DFT results

Task: estimate the r2SCAN meta-GGA result for an O atom (bonded to 1 Ga and 3 Zn; 3.88 Å from the defect) at interstitial H (charge +1; as a hydroxyl; nearest metals Zn at 2.4 Å, Zn at 2.4 Å, Zn at 2.4 Å, Ga at 2.6 Å and Zn at 2.8 Å) in amorphous ternary oxide containing gallium and zinc in a mole ratio of 1 to 2 (remark: such values missed their lab check; a learned potential made the glass; includes a lasting rearrangement of the glass).
Answer: electric quadrupole coupling constant C_Q of the O-17 nucleus -3.58 MHz and quadrupole asymmetry parameter η 0.58

Q: What does LAK on r2SCAN geometries give for an O atom (bonded to 4 Zn; 3.48 Å from the defect) at interstitial H (charge +1; as a hydroxyl; nearest metals Zn at 2.3 Å, Zn at 2.4 Å, Zn at 2.6 Å, Zn at 2.7 Å and Zn at 2.8 Å) in amorphous ternary oxide containing indium and zinc in a mole ratio of 1 to 5 (remark: such values missed their lab check; a learned potential made the glass; includes a lasting rearrangement of the glass)?
A: The electric quadrupole coupling constant C_Q of the O-17 nucleus is -1.03 MHz.